At the HSE06 level, a Cu substitutional on Zn complexed with a S substitutional on O in wurtzite ZnO in No. 186 (charge +2, spin 1/2, about C1 symmetry, nucleus: Zn with 4 O at 1.91 to 2.03 Å and 1 Cu at 2.59 Å, 2.59 Å from the atom with the most spin) (remark: the isotropic part lacks core polarization) shows a principal ⁶⁷Zn hyperfine value (smallest in size) of -5.63 MHz, a principal ⁶⁷Zn hyperfine value (middle in size) of -7.54 MHz and a principal ⁶⁷Zn hyperfine value (largest in size) of -8.61 MHz.